Computed values

r2SCAN+rVV10 predicts that beryllium and zirconium co-doped AlN, rocksalt phase, at 8.33% and 8.33% of the cation sites, respectively (fully relaxed, single Al40Be4Zr4N48 SQS) has an average Bader charge of Al of 2.54 e, an average Bader charge of Zr of 2.37 e, an average Bader charge of Be of 1.74 e and an average Bader charge of N of -2.46 e.

r2SCAN+rVV10 predicts that layered h-Al0.67Sc0.33N (constrained flat) doped with 8.33 cat.% Hf and with C on 8.33% of the anion sites (fully relaxed, single Al28Sc16Hf4C4N44 SQS) has an average Bader charge of Al of 2.50 e, an average Bader charge of Sc of 1.87 e, an average Bader charge of Hf of 2.27 e, an average Bader charge of N of -2.24 e and an average Bader charge of C of -2.62 e.